{"compound": "hexagonal lanthana", "system": "pair made of lanthanum-site germanium and oxygen-site nitrogen, charge 0, at a 4-fold site of O, C1 but nearly Cs symmetry", "method": "DFT (r2SCAN)", "N–Ge bond length at the defect [Å]": 1.794, "total spin moment m_spin [μ_B]": 0}